Computed values

Ni3Si in Pm-3m, Ni-Si divacancy
functional: RPBE
remark: the same calculation in r2SCAN missed its lab check on diffusion in compounds; uses lower magnetic states in which it wasn't relaxed
effective defect formation energy in the stoichiometric compound at 300 °C: 3.23 eV

Al vacancy on Al/Mo-terminated A15 Mo3Al(100), ideal surface with the energetically preferred termination
functional: DFT-PBEsol
remark: not checked against measurements; this ideal face wouldn't be stable in equilibrium
effective formation energy at 300 °C relative to the stoichiometric bulk crystal: 2.42 eV

single Hf adatom on the mixed Hf/Si-terminated C49-HfSi2(001) surface, ideal truncation of the bulk crystal
functional: DFT-r2SCAN
remark: not checked against measurements; its lowest form is Hf on Si's site plus Si adatom; uses lower magnetic states in which it wasn't relaxed; this ideal face wouldn't be stable in equilibrium
effective formation energy at 300 °C relative to the stoichiometric bulk crystal: 2.25 eV

V_Si on Si-terminated C40-VSi2(10-12), ideal surface with the energetically preferred termination
functional: DFT-PBEsol
remark: not checked against measurements; uses lower magnetic states in which it wasn't relaxed; this ideal face wouldn't be stable in equilibrium
effective formation energy at 300 °C relative to the stoichiometric bulk crystal: 0.81 eV

the Pt vacancy on Al-terminated fluorite PtAl2(111), ideal cut, lowest-energy termination
functional: DFT-r2SCAN
remark: not checked against measurements
effective formation energy at 300 °C relative to the stoichiometric bulk crystal: 1.63 eV

AlNi in Pm-3m, Ni_Al–V_Al defect complex
functional: DFT-PBEsol
remark: the same calculation in r2SCAN missed its lab check on diffusion in compounds; its lowest form is Ni vacancy plus 2 × Ni on Al's site
effective defect formation energy in the stoichiometric compound at 300 °C: 1.78 eV

ruthenium vacancy defect at the (210)-oriented surface of CsCl-type RuSi terminated by silicon atoms, ideal surface with the energetically preferred termination
functional: DFT-r2SCAN
remark: not checked against measurements; this ideal face wouldn't be stable in equilibrium
effective formation energy at 300 °C relative to the stoichiometric bulk crystal: -0.35 eV

RhSi in P213, Si_Rh–V_Rh defect complex
functional: DFT-PBEsol
remark: the same calculation in r2SCAN missed its lab check on diffusion in compounds
effective defect formation energy in the stoichiometric compound at 300 °C: 5.18 eV

V_Si on the Si-terminated (112) surface of ThSi2-type LaSi2, ideal surface with the energetically preferred termination
functional: DFT-PBEsol
remark: not checked against measurements; this ideal face wouldn't be stable in equilibrium
effective formation energy at 300 °C relative to the stoichiometric bulk crystal: 1.02 eV

Al3Hf in I4/mmm, Hf vacancy, D022 structure
functional: DFT-PBEsol
remark: the same calculation in r2SCAN missed its lab check on diffusion in compounds
effective defect formation energy in the stoichiometric compound at 300 °C: 1.96 eV

the Ca adatom on Al-terminated I4/mmm Al4Ca(112), ideal cut, lowest-energy termination
functional: RPBE
remark: not checked against measurements
effective formation energy at 300 °C relative to the stoichiometric bulk crystal: 1.07 eV

the Lu vacancy on Si-terminated CrB-type LuSi(110), ideal cut, lowest-energy termination
functional: RPBE
remark: not checked against measurements; its lowest form is 2 × Si vacancy plus Lu vacancy plus 2 × Si adatom; a lower form of the defect may exist; uses lower magnetic states in which it wasn't relaxed
effective formation energy at 300 °C relative to the stoichiometric bulk crystal: 1.28 eV